Compound  Space group  Functional  RbCuO2–RbAuO2 mixing energy (Cmcm endmembers as reference) [meV atom⁻¹]
Rb4Cu3AuO8  Cm  hybrid DFT (HSE06)  4.657